Simulation summary

## m-O2Zr, silicon replacing zirconium paired with calcium replacing zirconium, q = -1, S = 1/2, approximately C1 symmetry
PBEsol on HSE06 geometries results
remark: this charge is never the stable one
integrated spin density summed over all Ca sites: 0.01 electrons
integrated spin density summed over all O sites: 1.01 electrons
integrated spin density summed over all Si sites: 0.00 electrons
integrated spin density summed over all Zr sites: -0.01 electrons